formula, symmetry, system, method, remark, result
hydrogen, P63/mmc, at 1 GPa, sX-LDA, -, lowest optical phonon frequency at Γ (imaginary shown as negative) -240.9 cm-1
CoPdAg2In, P3m1, +0.8% biaxial strain in the (0001) plane, MACE-MPA-0 (machine-learned potential), -, lowest optical phonon frequency at Γ (imaginary shown as negative) 67.64 cm-1
HfMoSe2Te2, P-6m2, -, rVV10, -, lowest optical phonon frequency at Γ (imaginary shown as negative) 18.10 cm-1
SrBaCu2As2, P-3m1, -, DFT (PBEsol), -, lowest optical phonon frequency at Γ (imaginary shown as negative) 77.99 cm-1
Cr2O, P-3m1, on the lattice of V2O, HSE06 hybrid DFT, -, lowest optical phonon frequency at Γ (imaginary shown as negative) -204.4 cm-1
CuNiGaAl, P4mm, -, SevenNet-l3i5 (machine-learned potential), doubtful: it relaxed to a cell whose proportions differ from the given one's by over 8%, lowest optical phonon frequency at Γ (imaginary shown as negative) 98.70 cm-1
copper(I) tetracyanoborate, P-43m, -0.8% biaxial strain in the (001) plane, r2SCAN meta-GGA, -, lowest optical phonon frequency at Γ (imaginary shown as negative) 80.88 cm-1; mean high-frequency relative permittivity 3.126; orientationally averaged refractive index in the long-wavelength limit 1.768; birefringence Δn (n_e − n_o) 0.016
ordered GeS1.5Se0.5, Pm, -, r2SCAN+rVV10, -, lowest optical phonon frequency at Γ (imaginary shown as negative) 101.6 cm-1
NiAuSn, I4/mmm, -1.5% uniaxial strain along [100], SevenNet-0 (machine-learned potential), -, lowest optical phonon frequency at Γ (imaginary shown as negative) 40.69 cm-1
ZrNi2Ge, P63/mmc, -, MACE-MPA-0 (machine-learned potential), -, lowest optical phonon frequency at Γ (imaginary shown as negative) 103.0 cm-1
AuZnIn2, P63/mmc, -, DFT (PBEsol), -, lowest optical phonon frequency at Γ (imaginary shown as negative) -42.65 cm-1
ZrCo2Zn, Fm-3m, -, PET-OMat-S (machine-learned potential), -, lowest optical phonon frequency at Γ (imaginary shown as negative) 189.9 cm-1